Computed values

With r²SCAN+rVV10, we obtain for the reaction O-Si(SiCl3)Cl2* + glycol → O-Si(SiCl3)Cl(OCH2CH2OH)* + HCl (co-reactant's ligand exchange; following O-H* + Si2Cl6 → O-Si(SiCl3)Cl2* + HCl; the grafted Si is bonded to one O of the surface; SiCl3 = trichlorosilyl) on α-cristobalite SiO2(101) with 4.9 single silanols per nm² (1.63 nm² cell) a Hirshfeld charge Q_Hirsh (reacting Cl, TS) of -0.27 e, a highest occupied orbital energy E_HOMO of the reacted slab (vacuum level at zero, any gaseous product desorbed) of -7.19 eV, an E_LUMO of the reacted slab vs. vacuum (any gas-phase product removed) of -1.43 eV and a reaction-induced change in the cell's outward surface dipole, with any gaseous byproduct removed, relative to the surface before the step of 0.45 e Å.